Task: estimate the r²SCAN result for Cr4AlTe8 (F-43m, cubic).
Answer: DOS near EF (about ±0.4 eV) 0.311 states/eV per atom, spin polarisation near the Fermi level 40.34 % and maximum site-projected spin moment 3.254 μ_B

Q: What does LDA give for a neutral Te vacancy (next to 2 Cd and 2 Hg) in MgCd2HgTe4 (Amm2) (32-atom cell, from the pure elements) (remark: doubtful: it includes the strain energy of another functional's geometry)?
A: The ΔEf is 2.21 eV.

Q: What does GGA-PBEsol give for V substituting for Mo in ZrMo2O8 (C2/c) (1 in 8) (remark: doubtful: the cell isn't fully relaxed)?
A: The substitution energy is 1.19 eV.

Q: What does vdW-DF give for Mg2GaAl2 (P2/m) (remark: doubtful: it includes the strain energy of another functional's geometry)?
A: The formation enthalpy is -0.02 eV/atom.